Simulation summary

Formula  Symmetry  Functional  Atomic volume [Å³ per atom]
ScFe4Ga8 intermetallic  #139  r2SCAN  14